Calculated properties

| Crystal | Case | Functional | Remark | Change in adsorption energy from the clean surface (positive if weaker) [eV] |
|---|---|---|---|---|
| HI adsorbed on the MeCp-precovered Ru(0001) surface (1.9 MeCp/nm²) | slab cell with a surface area of 1.59 nm² | rev-vdW-DF2 | this method missed its lab check on clean surfaces; an adsorbed state may be short-lived; the clean surface's cell may differ in width | -0.01 |
| H2O adsorbed on Ir(211) precovered with 1.6 hfac per nm² | 1.82 nm² cell, hfac: hexafluoroacetylacetonate | RPBE//rev-vdW-DF2 | the same calculation in rev-vdW-DF2 missed its lab check on clean surfaces; the clean surface's cell may differ in width | -0.04 |